First-principles data

We ran r2SCAN+rVV10 on P4/mmm TaRu(101) on F-43m SiC(110) and found that its shortest nearest-neighbor distance across the interface is 2.06 Å and its potential step due to the interface dipole is -0.88 eV.

When tetragonal TeO2 (100)/monoclinic ScTaO4 (010) is calculated with r2SCAN+rVV10, the separation work is 0.56 J/m², the shortest nearest-neighbor distance across the interface is 2.13 Å and the potential step due to the interface dipole is -0.43 eV.

When a Rh2Sn/AlGaN2 (0001) Schottky junction is calculated with r2SCAN with HSE06 band edges (remark: this method failed its lab check), the Ec − EF at the interface is 1.80 eV and the EF − Ev at the interface is 2.38 eV.

We ran DFT-r2SCAN on amorphous Ge0.6Mg0.4O1.6 on top of 4H-SiC (remark: a learned potential made the glass) and found that its insulator density is 3.734 g cm⁻³ and its ε_inf (insulator) is 2.786.

When the tetragonal ZnSnAs2 (110)/tetragonal AlInP2 (100) [zincblende (110)] heterointerface is calculated with r2SCAN+rVV10 with HSE06 band edges (remark: not checked against measurements), the VBM of the film relative to the substrate is 0.79 eV and the CBM of the film relative to the substrate is -0.75 eV.

When Ga in place of In at the interface of TiN(001) on InP(001) (1.43×10¹⁴ per cm²) is calculated with DFT-HSE06 (remark: an idealized interface; the same calculation in r2SCAN failed its lab check on Si and Ge), the dopant energy on the In sublattice deep inside InP, relative to the primary interface site is 0.20 eV and the energy to move the impurity from the main interface site to the In site in the fourth atomic layer of InP is 0.00 eV.

When tetragonal Y2BiO2 (001)/monoclinic SrNb2O6 (010) is calculated with r2SCAN+rVV10 (remark: this method failed a lab check: work of separation), the separation work is 2.13 J/m².

We ran DFT-r2SCAN on amorphous P0.9Hf0.1O2.45 on top of 4H-SiC (remark: a learned potential made the glass) and found that its insulator density is 2.386 g cm⁻³ and its ε_inf (insulator) is 2.108.

When PtZn on 3C-SiC(110) is calculated with r2SCAN with HSE06 band edges (remark: this method failed its lab check), the Ec − EF at the interface is 0.68 eV and the EF − Ev at the interface is 1.54 eV.

When a TiAl3/Ga2AsP (001) Schottky junction is calculated with r2SCAN with HSE06 band edges (remark: this method failed its lab check), the Ec − EF at the interface is 0.55 eV and the EF − Ev at the interface is 1.26 eV.

When Pd in place of Co at the interface of CoSi2(001) on Si0.5Ge0.5(001) (1.62×10¹⁴ per cm²) is calculated with DFT-r2SCAN (remark: the contact is strongly strained; an idealized interface; this method failed its lab check), the dopant energy on the Si sublattice deep inside Si0.5Ge0.5, relative to the primary interface site is 1.82 eV, the dopant energy on the Ge sublattice deep inside Si0.5Ge0.5, relative to the primary interface site is 1.75 eV, the energy difference, interfacial interstitial minus principal interface site is 0.16 eV, the energy on the Co site in the third CoSi2 atomic layer relative to the main interface site is 0.00 eV and the dopant energy on the Co sublattice deep inside CoSi2, relative to the primary interface site is -0.22 eV.

We ran DFT-r2SCAN on a Zr3Ni/amorphous ZrO2 gate stack (remark: a learned potential made the glass; this method failed a lab check: effective work function on HfO₂) and found that its effective work function (EWF) is 3.675 eV.